DFT results

We ran r²SCAN on r²SCAN+rVV10 geometries on a free-standing (101) film of 4 cation layers cut from rutile (P42/mnm) TiO2 (bare) (remark: not checked against measurements; these methods wrongly put other TiO2 phases below rutile) and found that its energy relative to bulk rutile (P42/mnm) is 473.0 meV per cation.